Computed values

monoclinic Al₂Ga₃InP₆ (C2) by PBEsol → enthalpy of formation -0.4 eV/atom